{"compound": "lacunar spinel GaTa4Se8", "system": "geometry optimized at the r²SCAN level", "method": "PBEsol + Boltzmann transport with a constant mean free path", "remark": "not checked against measurements", "transverse Lorentz-force magnetoresistance Δρ/ρ (mean over three axes, B × MFP = 100 T nm) [%]": 0.90, "transverse Lorentz-force magnetoresistance Δρ/ρ (mean over three axes, B × MFP = 1000 T nm) [%]": 33, "longitudinal orbital MR (three-axis average, field × mean free path = 100 T nm) [%]": 0.22, "longitudinal orbital MR (three-axis average, field × mean free path = 1000 T nm) [%]": 4.1}
{"compound": "gaseous NiH(NH2)Cl2", "method": "PW6B95-D3(BJ)//ωB97X-V", "remark": "spin-contaminated; a species has a lower, rearranged form", "triplet energy relative to the singlet state [kJ/mol]": 16.0}
{"compound": "(0001)-oriented α-Al2O3 with a hydroxylated surface (15.3 bridging OH sites/nm²)", "system": "band of the O-H stretch of weakly hydrogen-bonded OH bonded to two Al (3 modes per cell) at the reacting site before the step O-H* + O-HfCl3* → (O)2HfCl2* + HCl (earlier: HfCl4 binds at O-H and loses Cl as HCl), lateral cell size 1.4 nm²", "method": "r2SCAN+rVV10", "average length of the stretching bonds [Å]": 0.964, "longitudinal Cartesian force constant between the bonded atoms [eV/Å²]": 47.5, "dHB(H···Cl) [Å]": 2.30}
{"compound": "removal of SiCl3 from gaseous Ga(SiCl3)Cl2 to leave GaCl2", "method": "ωB97M-V//ωB97X-D3(BJ)", "remark": "not checked against measurements", "energy required to break the bond at T = 0 K [eV]": 2.87}